Formula; System; Method; Remark; Result
hydroxylated m-HfO2(-111) with terminal and bridging OH coverages of 2.3 and 2.3 nm⁻²; intact adsorbed AlCl3, at a coverage of 0.76/nm²; r2SCAN on r2SCAN+rVV10 geometries; -; shift of the vacuum level by the adsorbate (relative to the adsorbate-free surface) 0.93 eV
a-InGaZnO4 (cooling rate 3 K/ps); "O atom (neighbours Ga at 1.80 Å (which has 4 O), Zn at 1.91 Å (4 O), In at 2.21 Å (5 O); 3.5 Å from the defect) at an O vacancy holding one H (charge -1; as H on metal; the missing O was bonded to 2 In and 1 Ga; nearest metals Ga at 1.5 Å, In at 1.8 Å, In at 2.3 Å, Zn at 3.1 Å and Zn at 3.2 Å)"; DFT-r2SCAN; "such values missed their lab check; a learned potential made the glass; it may ionize in a larger cell; metals trap two of the electrons, and in HSE06 such forms are almost never as stable as charge +1; the sign means little, as η is near 1"; "quadrupole coupling C_Q of ¹⁷O 4.73 MHz; field-gradient asymmetry η 0.87"
loss of the N(CH3)2 ligand from Mo(N(CH3)2)* to the Mo(111) surface, leaving Mo*; -; rev-vdW-DF2; this method missed its lab check; activation barrier from the adsorbed reactant 1.07 eV
OH-terminated α-cristobalite SiO2(101), 4.9 single SiOH/nm²; "reaction O-Ta(NMe2)4* + H → O-Ta(NMe2)3* + HNMe2 (ligand's removal by a hydrogen atom; following O-H* + Ta(NMe2)5 → O-Ta(NMe2)4* + HNMe2; the grafted Ta is bonded to one O of the surface), surface cell area 1.63 nm²"; RPBE//r2SCAN+rVV10; not checked against measurements; reaction energy (from the separated reactants to the separated products, at the best site found) -2.03 eV